Relaxed structures from a DFT study of these cases:
- a Si dangling bond (backed by three C) with added Br near the interface of SiO2 on the polar faces of 4H-SiC
- a Si dangling bond (backed by three C) near the interface of SiO2 on the polar faces of 4H-SiC

They can include metastable forms and reference structures, such as a clean host or a free molecule. Learned potentials proposed many of the starting structures, and made any amorphous part.

A periodic cell (BrC91H7O63Si120), relaxed in HSE06:
282
Lattice="11.0972 0 0 -0.4268 11.089 0 -0.8096 0.6209 25.9901" pbc="T T T"
C 4.054 4.633 0.518
C 3.161 7.621 0.641
C 7.958 1.046 0.742
C 4.929 1.632 0.656
C 0.962 5.297 0.732
C 6.149 6.862 0.714
C 8.268 9.029 0.714
C 10.845 0.111 0.778
C 1.881 2.378 0.77
C 10.008 3.049 0.802
C 7.024 3.888 0.79
C 9.177 6.065 0.813
C 0.175 8.287 0.815
C 5.298 9.814 0.789
C 2.312 10.558 0.769
Si 3.621 2.895 1.241
Si 2.743 5.848 1.181
Si 5.729 5.127 1.304
Si 4.868 8.083 1.341
Si 7.027 10.325 1.278
Si 1.453 0.658 1.39
Si 6.59 2.173 1.361
Si 0.6 3.576 1.395
Si 8.73 4.316 1.399
Si -0.234 6.581 1.445
Si 7.847 7.319 1.357
Si 1.887 8.816 1.353
Si 9.975 9.497 1.387
Si 4.027 11.041 1.368
Si 9.627 1.362 1.508
C 2.739 5.837 3.131
C 6.583 2.146 3.244
C 3.61 2.893 3.168
C 5.716 5.107 3.202
C 7.864 7.314 3.239
C 4.865 8.068 3.223
C 1.893 8.8 3.239
C 7.023 10.308 3.196
C 4.024 11.031 3.246
C 1.458 0.663 3.268
C 9.592 1.383 3.341
C 0.609 3.603 3.271
C 8.725 4.352 3.269
C -0.233 6.566 3.296
C 9.989 9.516 3.266
Si 5.297 3.381 3.846
Si 2.33 4.12 3.826
Si 4.435 6.336 3.826
Si 6.579 8.567 3.837
Si 6.159 0.423 3.864
Si 3.174 1.173 3.861
Si 0.2 1.889 3.926
Si 8.287 2.627 3.893
Si 10.434 4.838 3.896
Si 7.425 5.589 3.857
Si 1.485 7.067 3.855
Si 9.57 7.799 3.891
Si 3.594 9.302 3.868
Si 0.607 10.021 3.885
Si 8.713 10.745 3.902
C 5.297 3.372 5.744
C 2.329 4.118 5.736
C 7.426 5.588 5.745
C 4.437 6.336 5.728
C 1.478 7.066 5.749
C 6.572 8.559 5.733
C 6.153 0.408 5.754
C 3.169 1.165 5.762
C 0.188 1.889 5.798
C 8.281 2.623 5.77
C 10.428 4.841 5.772
C 9.569 7.8 5.771
C 3.591 9.297 5.76
C 0.606 10.022 5.777
C 8.707 10.747 5.78
Si 1.468 0.66 6.406
Si 9.564 1.388 6.384
Si 6.569 2.128 6.375
Si 3.597 2.885 6.388
Si 0.626 3.621 6.381
Si 8.712 4.352 6.369
Si 5.712 5.102 6.357
Si 2.747 5.837 6.382
Si -0.232 6.571 6.37
Si 7.846 7.321 6.356
Si 4.866 8.06 6.368
Si 1.892 8.791 6.389
Si 9.994 9.524 6.397
Si 6.997 10.27 6.393
Si 4.02 11.018 6.391
C 8.712 4.347 8.243
C 5.704 5.101 8.238
C -0.232 6.574 8.245
C 7.838 7.326 8.228
C 1.463 0.661 8.296
C 9.56 1.384 8.254
C 6.561 2.115 8.254
C 3.595 2.876 8.287
C 0.628 3.62 8.257
C 2.739 5.834 8.279
C 4.862 8.056 8.261
C 1.888 8.789 8.279
C 9.992 9.529 8.278
C 6.993 10.271 8.282
C 4.013 11.011 8.288
Si 10.024 3.098 8.846
Si 6.971 3.847 8.826
Si 9.137 6.107 8.811
Si 7.857 0.909 8.909
Si 4.864 1.64 8.938
Si 1.891 2.393 8.928
Si 4.011 4.6 8.917
Si 1.033 5.337 8.909
Si 6.139 6.822 8.876
Si 3.165 7.556 8.917
Si 0.178 8.295 8.896
Si 8.275 9.038 8.895
Si 5.287 9.774 8.919
Si 2.312 10.51 8.923
Si -0.683 11.259 8.905
C 10.037 3.087 10.706
C 6.959 3.834 10.673
C 9.125 6.112 10.652
C 7.862 0.912 10.813
C 1.887 2.4 10.833
C 4.008 4.599 10.825
C 1.025 5.335 10.819
C 6.13 6.817 10.764
C 3.162 7.555 10.825
C 0.167 8.29 10.783
C 8.27 9.036 10.785
C 5.285 9.768 10.821
C 2.304 10.505 10.819
C -0.688 11.268 10.793
C 4.859 1.632 10.863
Si 8.708 4.345 11.079
Si 1.449 0.665 11.411
Si 9.569 1.421 11.448
Si 6.589 2.147 11.436
Si 5.746 5.079 11.371
Si -0.299 6.554 11.365
Si 7.84 7.29 11.364
Si 1.864 8.777 11.431
Si 9.987 9.539 11.385
Si 6.996 10.272 11.428
Si 3.583 2.884 11.497
Si 0.585 3.615 11.468
Si 2.733 5.834 11.461
Si 4.873 8.043 11.458
Si 4.004 10.98 11.487
C 8.719 4.33 12.801
C 5.792 5.06 13.24
C -0.347 6.534 13.249
C 7.837 7.26 13.248
C 1.455 0.664 13.267
C 1.834 8.758 13.332
C 9.983 9.56 13.252
C 6.992 10.273 13.31
C 9.568 1.453 13.422
C 6.611 2.154 13.355
C 3.577 2.896 13.447
C 0.554 3.626 13.437
C 2.746 5.848 13.39
C 4.883 8.029 13.395
C 4.001 10.951 13.415
Si 10.164 4.793 13.842
Si 7.607 5.427 13.768
Si 9.515 7.822 13.799
Si 8.335 2.876 13.861
Si 5.349 3.387 13.932
Si 4.544 6.269 13.928
Si 1.343 7.029 13.881
Si 6.613 8.527 13.945
Si 0.58 10.037 13.891
Si 8.695 10.781 13.912
Si 6.154 0.42 13.974
Si 3.147 1.126 13.958
Si 0.209 1.866 14.004
Si 3.531 9.178 14.047
Si 2.262 4.162 14.065
C 8.687 4.409 15.115
O 9.315 7.97 15.401
O 5.596 3.569 15.549
O 4.842 6.078 15.539
O 0.638 10.213 15.53
O 8.668 10.555 15.545
O 6.086 0.464 15.597
O 2.951 1.006 15.586
O 6.863 8.629 15.585
O 0.43 1.649 15.663
O 2.183 4.397 15.691
O 3.312 8.853 15.651
Br 0.619 6.928 16.016
Si 8.365 9.058 16.11
Si 1.531 0.528 16.222
H 8.668 4.453 16.2
Si 5.261 4.83 16.503
H 10.43 1.76 17.097
Si 2.571 5.08 17.132
Si 6.297 0.815 17.151
Si 3.212 8.233 17.165
O 7.502 1.878 17.293
O 2.956 6.646 17.329
O 4.005 4.37 17.407
O 6.342 5.25 17.622
O 8.756 8.97 17.651
O 4.956 1.477 17.786
O 4.681 8.433 17.752
O 1.274 11.448 17.814
O 6.267 10.523 17.915
O 10.05 1.55 17.959
O 2.136 9.029 18.09
O 1.612 4.587 18.337
Si 8.653 2.2 18.382
O 8.797 3.816 18.506
O 9.021 6.511 18.685
Si 5.722 9.195 18.672
Si 8.455 8.014 18.914
Si 1.554 10.285 18.936
O 6.852 8.113 19.067
Si 4.611 2.25 19.175
Si 5.935 5.055 19.221
O 3.044 2.608 19.334
O 5.551 3.509 19.46
Si 8.755 5.112 19.474
Si 1.941 3.722 19.678
H 4.879 5.968 19.651
O 0.154 10.025 19.687
O 8.193 1.509 19.774
O 5.014 9.646 20.032
O 7.275 5.281 20.101
O 2.605 10.645 20.134
O 0.568 3.036 20.193
O 9.131 8.614 20.232
O 5.008 1.211 20.337
O 9.828 4.885 20.652
Si 4.127 10.803 20.691
Si -0.953 9.716 20.818
O 2.47 4.68 20.902
Si 8.7 1.189 21.269
Si -0.481 3.621 21.291
O 9.279 11.003 21.281
O 9.572 2.482 21.728
O 1.059 6.715 21.772
O -0.231 9.035 22.099
O 7.385 0.949 22.21
Si 1.671 5.269 22.188
O 4.538 10.706 22.254
O 0.438 4.231 22.498
Si 0.193 7.644 22.774
Si 5.655 11.558 23.077
O 9.97 6.796 23.223
O 2.538 5.531 23.528
O 5.253 1.604 23.847
O 8.83 4.461 24.127
O 1.134 7.916 24.068
O 4.092 3.705 24.239
O 9.749 2.03 24.336
O 5.081 5.992 24.335
O 3.926 8.178 24.29
O 6.664 8.26 24.302
O 6.185 10.68 24.313
O 2.643 1.569 24.375
O 2.374 10.109 24.352
O 8.72 10.369 24.36
O 0 11.261 24.35
Si 9.586 5.879 24.49
Si 3.678 5.182 24.625
Si 4.086 2.208 24.759
Si 5.313 7.517 24.839
Si 2.432 8.557 24.784
Si 7.316 9.679 24.851
Si 1.5 11.32 24.917
Si 9.631 11.629 24.906
Si 8.794 3.122 25.068
O -0.107 5.666 25.312
O 7.444 2.146 25.36
O 8.545 6.762 25.371
H 0.988 3.007 25.666
H 6.245 4.496 25.686
H -0.655 8.863 25.711
H 4.459 10.444 25.687
